Compound  Case  Method  Remark  Common logarithm of the net per-site reaction rate in s⁻¹ at 150 °C, competition from other reactions ignored  Common logarithm of the net per-site reaction rate in s⁻¹ at 250 °C, competition from other reactions ignored  Common logarithm of the net per-site reaction rate in s⁻¹ at 350 °C, competition from other reactions ignored
amorphous SiO2 with a methylated surface, used as a model of SiOCH, having 2.8 Si-CH3 and 1.4 OH per square nanometer  reaction O-[C3H9Si]* + AlCl3 → O-AlCl2* + [C3H9Si]Cl at a full inhibitor layer of (dimethylamino)trimethylsilane (bound by SiMe3(NMe2) + H* → SiC3H9* + C2H7N; 0.7 per nm²), 1.45 nm² cell, gas at 10 Pa  transition-state theory on HSE06-D3(BJ)//r2SCAN+rVV10  not checked against measurements; one patch of a glass that a learned potential made; the slab may have a lower form; with estimated vibrations  -3.9  -2.9  -2.5